{"formula": "BaPbCu2Te4", "sg": "Imma", "xc": "r²SCAN", "remark": "doubtful: the cell and its end members may not have kept one structure", "mixing energy relative to BaCuTe2 and PbCuTe2 in the P4/nmm structure [meV atom⁻¹]": -7.307}